Simulation summary

Calculations on Li₂Te₂O₅ [P2₁/c, #14] with r2SCAN+rVV10 yield a phonon cutoff frequency of 818 cm⁻¹, a highest zone-centre LO frequency of 818 cm⁻¹, an average phonon wavenumber of 354 cm⁻¹, a Debye temperature from the mean phonon frequency of 680 K, a maximum phonon gap width Δω_max of 10 cm⁻¹ and a zero-point energy correction of 65.9 meV atom⁻¹.

Calculations on barium calcium fluoride (Ba₂CaF₈) [C2/m, #12] with r²SCAN (remark: has imaginary modes; may be too low, without LO-TO splitting) yield a phonon cutoff frequency of 390 cm⁻¹.

Calculations on CH₃Cl₃Te [P2₁/c, #14] with r2SCAN+rVV10 yield a phonon cutoff frequency of 3182 cm⁻¹.

With r2SCAN+rVV10, we obtain for lanthanum oxide (LaO) [Fddd, #70] (remark: may be too low, without LO-TO splitting) a phonon cutoff frequency of 498 cm⁻¹.

Calculations on KNiP₃O₉ [R3, #146] with r2SCAN+U yield a phonon cutoff frequency of 1333 cm⁻¹, a highest zone-centre LO frequency of 1317 cm⁻¹, an average phonon wavenumber of 504 cm⁻¹, a Debye temperature from the mean phonon frequency of 967 K, a maximum phonon gap width Δω_max of 89 cm⁻¹ and a zero-point energy correction of 93.8 meV atom⁻¹.

With r²SCAN, we obtain for AgSc(SeO₄)₂ [C2/m, #12] a phonon cutoff frequency of 964 cm⁻¹, a highest zone-centre LO frequency of 964 cm⁻¹, an average phonon wavenumber of 376 cm⁻¹, a Debye temperature from the mean phonon frequency of 721 K, a maximum phonon gap width Δω_max of 278 cm⁻¹ and a zero-point energy correction of 69.9 meV atom⁻¹.

With r²SCAN, we obtain for AgRu(SO₄)₂ [C2/m, #12] a phonon cutoff frequency of 1280 cm⁻¹, an average phonon wavenumber of 477 cm⁻¹, a Debye temperature from the mean phonon frequency of 915 K, a maximum phonon gap width Δω_max of 122 cm⁻¹, a zero-point energy correction of 88.7 meV atom⁻¹ and an isochoric specific heat capacity (298 K) of 0.493 J/(g K).

Calculations on silver scandium telluride (AgSc₅Te₈) [F4̄3m, #216] with r2SCAN+rVV10 yield a phonon cutoff frequency of 257 cm⁻¹, a highest zone-centre LO frequency of 257 cm⁻¹, an average phonon wavenumber of 129 cm⁻¹, a Debye temperature from the mean phonon frequency of 247 K, a maximum phonon gap width Δω_max of 16 cm⁻¹ and a zero-point energy correction of 24.0 meV atom⁻¹.

With r²SCAN, we obtain for MgZrIrIn [F-43m] a phonon cutoff frequency of 316 cm⁻¹, a highest zone-centre LO frequency of 300 cm⁻¹, an average phonon wavenumber of 170 cm⁻¹, a Debye temperature from the mean phonon frequency of 326 K, a maximum phonon gap width Δω_max of 64 cm⁻¹ and a zero-point energy correction of 31.6 meV atom⁻¹.

Calculations on Y2Si4CN6 [P21/c] with r²SCAN yield a phonon cutoff frequency of 1035 cm⁻¹, a highest zone-centre LO frequency of 1035 cm⁻¹, an average phonon wavenumber of 516 cm⁻¹, a Debye temperature from the mean phonon frequency of 990 K, a maximum phonon gap width Δω_max of 17 cm⁻¹ and a zero-point energy correction of 96.0 meV atom⁻¹.

With r2SCAN+rVV10, we obtain for MnOSe [Pnma, #62] (remark: may be too low, without LO-TO splitting) a phonon cutoff frequency of 587 cm⁻¹.

With r2SCAN+rVV10, we obtain for AsP₅ [Cm, #8] a phonon cutoff frequency of 483 cm⁻¹, a highest zone-centre LO frequency of 479 cm⁻¹, an average phonon wavenumber of 267 cm⁻¹, a Debye temperature from the mean phonon frequency of 513 K, a maximum phonon gap width Δω_max of 76 cm⁻¹ and a zero-point energy correction of 49.7 meV atom⁻¹.

With r²SCAN, we obtain for Ca2RhSnO6 [P21/c] (remark: may be too low, without LO-TO splitting) a phonon cutoff frequency of 703 cm⁻¹.

With r2SCAN+rVV10, we obtain for strontium indium aluminum telluride (SrInAlTe₄) [P4/nbm, #125] a phonon cutoff frequency of 334 cm⁻¹, a highest zone-centre LO frequency of 334 cm⁻¹, an average phonon wavenumber of 124 cm⁻¹, a Debye temperature from the mean phonon frequency of 239 K, a maximum phonon gap width Δω_max of 91 cm⁻¹ and a zero-point energy correction of 23.1 meV atom⁻¹.

With r2SCAN+U, we obtain for SrCo(SeO4)2 [R-3] a phonon cutoff frequency of 908 cm⁻¹, a highest zone-centre LO frequency of 903 cm⁻¹, an average phonon wavenumber of 378 cm⁻¹, a Debye temperature from the mean phonon frequency of 726 K, a maximum phonon gap width Δω_max of 335 cm⁻¹ and a zero-point energy correction of 70.4 meV atom⁻¹.

Calculations on MgP₂O₆ [C2/c, #15] with r²SCAN yield a phonon cutoff frequency of 1386 cm⁻¹, a highest zone-centre LO frequency of 1379 cm⁻¹, an average phonon wavenumber of 540 cm⁻¹, a Debye temperature from the mean phonon frequency of 1036 K, a maximum phonon gap width Δω_max of 112 cm⁻¹ and a zero-point energy correction of 100.5 meV atom⁻¹.